DFT results

Q: What does r2SCAN give for La<sub>2</sub>Ru<sub>2</sub>Zn<sub>2</sub>C (space group C2/m)?
A: The quadrupole coupling size (Ru) is 36.8 MHz, the highest NQR line (Ru) is 9.92 MHz, the field gradient Vzz (Zn) is 4.35 ×10²¹ V/m², the field gradient's asymmetry (Zn) is 0.96, the quadrupole coupling size (Zn) is 12.8 MHz and the highest NQR line (Zn) is 3.42 MHz.

Task: estimate the r2SCAN result for Sc2PdSe (space group Cmcm).
Answer: reflectance (450 nm) 34 %, reflectance (550 nm) 33 %, reflectance (633 nm) 42 % and reflectance (650 nm) 43 %

Q: What does r²SCAN+U give for Li2AgUBr8 (space group P-1)?
A: The magnetic moment is 0.00 μB/atom.

Task: estimate the r²SCAN+U result for Rb<sub>2</sub>NpI<sub>2</sub>Cl<sub>4</sub> (space group I4/mmm).
Answer: volume 37.5 Å³/atom